[WC] ordered In₀.₅Al₀.₅N (space group R3m), substitutional carbon on the nitrogen site (next to 1 Al and 3 In), site fraction 1/16 (remark: doubtful: it includes the strain energy of another functional's geometry): substitutional energy = 3.83 eV
[PET-OMat-S (machine-learned potential)] akimotoite (MgSiO3) (space group R-3), In substituting for Si, 1 in 8: substitutional energy = 5.59 eV
[r2SCAN] ordered Hg₀.₂₅Zn₀.₇₅Te (space group R3m), substitutional bismuth on the tellurium site (site 4 of 4), site fraction 1/16: substitutional energy = 1.92 eV
[MACE-MPA-0+D3(BJ) (machine-learned potential)] SbSe (space group P3̄m1), substitutional sulfur on the selenium site (site 3 of 3), site fraction 1/24: substitutional energy = -0.02 eV
[PET-OMat-S+D3(BJ) (machine-learned potential)] monoclinic zinc diarsenide, substitutional nickel on the zinc site (site 1 of 2), site fraction 1/8: substitutional energy = 0.38 eV
[r2SCAN+D3(BJ)] Cd₅HgSe₄Te₂ (space group Cm), substitutional bismuth on the tellurium site (next to 3 Cd and 1 Hg), site fraction 1/6 (remark: doubtful): substitutional energy = 1.89 eV
[PET-OMAD-S (machine-learned potential)] 2H-niobium disulphide (space group P6₃/mmc), substitutional gold on the niobium site, site fraction 1/8 (remark: doubtful: it includes the strain energy of another functional's geometry): substitutional energy = 4.48 eV
[PBEsol] In₃AlAs₂Sb₂ (space group R3m), substitutional tin on the indium site (next to 1 As and 3 Sb), site fraction 1/12 (remark: doubtful): substitutional energy = 0.46 eV
[PET-OMat-S (machine-learned potential)] Sr₂Pt₃Zn₄In (space group C222), substitutional cadmium on the zinc site (site 1 of 3), site fraction 1/12: substitutional energy = 0.44 eV
[PBEsol] MnFePtNi (space group Imm2), substitutional copper on the nickel site, site fraction 1/8: substitutional energy = 0.30 eV
[mBEEF] B2 PdAl (space group Pm3̄m), substitutional lead on the aluminum site, site fraction 1/16: substitutional energy = 2.84 eV
[PBEsol] chrome carbide (space group Cmcm), substitutional silicon on the carbon site (6-fold site), site fraction 1/12: substitutional energy = 3.74 eV
[r2SCAN] HfCr₆P₄ (space group P6̄m2), substitutional arsenic on the phosphorus site (6-fold site), site fraction 1/12 (remark: doubtful: the cells may be in different spin or electronic states, so their differences needn't come from the stated change): substitutional energy = -2.43 eV
[r2SCAN] Ni3Sn-type Ti₃In, substitutional yttrium on the indium site, site fraction 1/6: substitutional energy = 2.30 eV
[optB88-vdW] Co₂ZrSi₂ (space group I4/mmm), substitutional tungsten on the zirconium site, site fraction 1/5 (remark: doubtful: it includes the strain energy of another functional's geometry): substitutional energy = 3.28 eV
[r2SCAN+rVV10] FeAl₃Si₂ (space group Pbcn), substitutional germanium on the silicon site, site fraction 1/8: substitutional energy = 0.23 eV
[r2SCAN+rVV10] MnPt₂Se₆, substitutional phosphorus on the selenium site (next to 1 Mn and 2 Pt) in a sheet, site fraction 1/18: substitutional energy = 1.21 eV
[PBEsol] TlSn₂Br₅ (space group Fmmm), substitutional germanium on the tin site, site fraction 1/8: substitutional energy = 0.72 eV
[r2SCAN+D3(BJ)] Bi₂STeCl₂ (space group P3m1), substitutional iodine on the chlorine site (site 1 of 2), site fraction 1/8: substitutional energy = 0.66 eV
[PBEsol] wadsleyite (Mg2SiO4) (space group Imma), Pt substituting for Si, 1 in 8: substitutional energy = 10.43 eV
[r2SCAN] cobalt phosphoselenide (space group Pca2₁), substitutional silicon on the phosphorus site, site fraction 1/8: substitutional energy = 1.36 eV
[TM] In₂Sb₂S₃Te₃ (space group R3m), substitutional bromine on the sulfur site (site 3 of 3), site fraction 1/12 (remark: doubtful: it includes the strain energy of another functional's geometry): substitutional energy = 0.06 eV
[PBEsol] CaMgSc₄O₈ (space group R3m), substitutional bismuth on the calcium site, site fraction 1/4: substitutional energy = 6.80 eV
[HSE06] Sr₃ZnN (space group R3̄m), substitutional nickel on the zinc site, site fraction 1/7: substitutional energy = 1.06 eV